Computed values

DFT-r2SCAN gives brittle cleavage parallel to the (110) crystallographic plane of C (Fd-3m) (cut between atomic planes 1.26 Å apart) an unrelaxed E_sep (opening δ = 0.15 Å) of 0.631 J/m2, an unrelaxed E_sep (opening δ = 0.3 Å) of 2.098 J/m2, an unrelaxed E_sep (opening δ = 0.45 Å) of 3.947 J/m2, an unrelaxed E_sep (opening δ = 0.53 Å) of 4.990 J/m2, an unrelaxed E_sep (opening δ = 0.6 Å) of 5.904 J/m2 and an unrelaxed E_sep (opening δ = 0.8 Å) of 8.418 J/m2.

DFT-r2SCAN predicts that brittle cleavage on a (10-10) plane containing an interstitial hydrogen layer in Si₃N₄ (P6₃/m) (β-Si3N4-type structure, 4.53 H per nm² or 1 per primitive cell of the plane, neutral cell, cut between atomic planes 1.24 Å apart, with Si outermost on both sides) has an unrelaxed E_sep (opening δ = 0.25 Å) of 0.713 J/m2, an unrelaxed E_sep (opening δ = 0.4 Å) of 1.451 J/m2, an unrelaxed E_sep (opening δ = 0.45 Å) of 1.705 J/m2, an unrelaxed E_sep (opening δ = 0.65 Å) of 2.669 J/m2, an unrelaxed E_sep (opening δ = 0.9 Å) of 3.645 J/m2 and an unrelaxed E_sep (opening δ = 1.4 Å) of 4.704 J/m2.